DFT (PBE) run on PdAu, thin (112̄0)-oriented layer, ~7 Å thick ({110} of the parent cubic lattice), outermost Pd replaced by Ag finished: workfunction = 4.86 eV
DFT (PBEsol) run on orthorhombic Ba₃Al₂Si₂ [Immm], (1 0 0) surface plane, film thickness 8.5 Å finished: workfunction = 2.73 eV